First-principles data

LAK on r²SCAN geometries gives a Zn atom (bonded to 4 O; 3.21 Å from the defect) at an O vacancy holding one H (charge -1; as H on metal; the missing O was bonded to 3 In and 1 Zn; nearest metals Zn at 1.5 Å, Zn at 1.7 Å, Zn at 1.8 Å, Zn at 2.4 Å and Zn at 3.2 Å) in InGaZnO4 (amorphous) (remark: such values missed their lab check; a learned potential made the glass; metals trap two of the electrons, and in HSE06 such forms are almost never as stable as charge +1; includes a lasting rearrangement of the glass) a ⁶⁷Zn NQCC (C_Q) of 21.5 MHz.